1. InAl3Sb3As [P3m1]: PET-OMat-S (machine-learned potential) VRH shear modulus G 24.95 GPa, E_Hill 63.74 GPa, second-order elastic constant C11 80.62 GPa, second-order elastic constant C12 33.14 GPa, second-order elastic constant C13 26.04 GPa, second-order elastic constant C33 98.37 GPa
2. TiIrSi2 [#26]: PET-OMat-S (machine-learned potential) VRH shear modulus G 53.64 GPa, E_Hill 145.9 GPa, Poisson's ratio (Hill) 0.360, v_L (polycrystal) 5.348 km/s, transverse elastic wave velocity in the polycrystal 2.503 km/s, Debye characteristic temperature from elastic data 345.1 K
3. Ba2SrMn2O8 [#166]: DFT-PBEsol VRH shear modulus G 32.76 GPa, E_Hill 86.70 GPa, second-order elastic constant C11 113.5 GPa, second-order elastic constant C12 58.51 GPa, second-order elastic constant C13 59.60 GPa, second-order elastic constant C33 164.2 GPa
4. Pt7Ni2 [#162]: SevenNet-0 (machine-learned potential) VRH shear modulus G 55.11 GPa, E_Hill 152.3 GPa, second-order elastic constant C11 325.8 GPa, second-order elastic constant C12 188.2 GPa, second-order elastic constant C13 145.5 GPa, second-order elastic constant C33 323.2 GPa